DFT results

| crystal | space group | case | method | remark | E_f [eV] |
|---|---|---|---|---|---|
| GeSi2N4 | Cc, monoclinic | neutral point defect Ge_Si (site 2 of 2), vs. pure elements, 28 atoms/cell | PBEsol | - | 2.3 |
| GaSe | - | neutral point defect Vac_Se in a sheet, 64-atom simulation cell, Ga-rich chemical potentials | LDA | doubtful: it includes the strain energy of another functional's geometry | 2.0 |
| ZrO2 | P42/nmc | neutral Zr vacancy, 24-atom cell, Zr-rich | PET-OMat-S (machine-learned potential) | - | 16.2 |
| BiSb3SeTe5 | Cm, monoclinic | neutral point defect Sb_i, vs. pure elements, 30 atoms/cell | PBE+D3(BJ) | - | 2.3 |
| VTaC | P3m1, trigonal | neutral point defect Va_C, vs. pure elements, 27 atoms/cell | SevenNet-l3i5 (machine-learned potential) | - | 2.2 |
| ZrHfN2I2 | R3m, rhombohedral | neutral point defect Cu_i, vs. pure elements, 24 atoms/cell | PBE+D3(BJ) | doubtful | 1.9 |
| PbGeC2 | P-4m2 | neutral H interstitial, 32-atom cell, from the pure elements | revPBE+D3(BJ) | doubtful: it includes the strain energy of another functional's geometry | 1.4 |
| GaB6As | C2, monoclinic | neutral point defect Vac_B (site 3 of 12), vs. pure elements, 32 atoms/cell | r²SCAN | - | 2.3 |
| MgCdZn2S4 | P3m1 | neutral F interstitial, under +1.5% of biaxial strain in the (0001) plane, 32-atom cell, from the pure elements | PBEsol | - | -2.0 |
| ScYN2 | P-1, triclinic | neutral point defect Sc_Y (site 2 of 2), vs. pure elements, 24 atoms/cell | SevenNet-0 (machine-learned potential) | - | -0.4 |
| Al3Ga2InP6 | Cm, monoclinic | neutral point defect In_Ga (site 2 of 2), vs. pure elements, 36 atoms/cell | PBEsol | - | 0.5 |
| Mg2Pb2SSe3 | P1 | neutral S vacancy (next to 2 Mg and 4 Pb), 32-atom cell, from the pure elements | PBEsol | - | 2.6 |
| ZrWC | P3m1 | neutral Zr-on-W antisite, 27-atom cell, from the pure elements | PBEsol | doubtful: it includes the strain energy of another functional's geometry | -0.8 |
| Ni5Pt3Si8 | Cm, monoclinic | neutral point defect Si_Ni (site 2 of 4), vs. pure elements, 32 atoms/cell | PBE | - | 2.5 |
| Hf3ZrO8 | Amm2 | neutral Zr-on-Hf antisite (site 2 of 2), 24-atom cell, from the pure elements | PBE | doubtful | 0.2 |
| SnCs2I6 | Fm-3m, cubic | neutral point defect Ne_i, vs. pure elements, 36 atoms/cell | r²SCAN | - | 0.3 |